Co2P-type FeMnP(0 0 1) surface, Mn termination above P | r2SCAN | surface energy σ: 1.75 J m-2
ordered Sb2Se1.5S1.5 in No. 26, electron trapped by its own lattice distortion | r2SCAN+rVV10 (remark: no self-trapped carrier was found) | trapping energy: 0.00 eV
α-quartz O2Si, F–vacancy defect pair (F_O–Va_Si) | PBE0 (remark: F_O–v_Si(-3) may not be converged) | ε(-2/-3) − E_v: 5.26 eV
Ir0.367Si0.633C in No. 216, randomly substituted solid solution | r2SCAN | ΔE_f: 0.23 eV atom⁻¹